- CrHf2N3 in Immm, (001) surface plane, 18.4 Å thick: r2SCAN meta-GGA E_surf 2.73 J/m^2
- BiKSTe in R3m, (11-20) surface plane, 8.6 Å thick: HSE06 hybrid DFT CBM depth below vacuum 2.52 eV